First-principles data

- PdNiSn2 in #11: PBE formation enthalpy -0.35 eV atom⁻¹
- VCoSi in #216: LDA formation enthalpy -0.64 eV atom⁻¹
- Cu2ZnSnO4 in #164: PBEsol formation enthalpy -0.88 eV atom⁻¹
- MgCdZn3S5 in #160: PBE+D4 formation enthalpy -0.97 eV atom⁻¹
- Al2SbAs in #115: SevenNet-l3i5 (machine-learned potential) formation enthalpy -0.30 eV atom⁻¹
- MgSn3O4 in #25: r2SCAN (remark: doubtful: it includes the strain energy of another functional's geometry) formation enthalpy -1.63 eV atom⁻¹
- FeOsBi2I2 in #10: PBEsol (remark: doubtful) formation enthalpy 0.20 eV atom⁻¹
- ScKH2F2 in #160: rev-vdW-DF2 formation enthalpy -1.99 eV atom⁻¹
- Sc3InN4 in #65: PET-MAD-S 1.6 (machine-learned potential) formation enthalpy -1.65 eV atom⁻¹
- MoVTe4 in #187: PBE (remark: doubtful: it includes the strain energy of another functional's geometry) formation enthalpy -0.30 eV atom⁻¹
- HfTiMoN3 in #156: PBE formation enthalpy -1.19 eV atom⁻¹
- Ag2In2SeTe3 in #5: r2SCAN (remark: doubtful: it includes the strain energy of another functional's geometry) formation enthalpy -0.40 eV atom⁻¹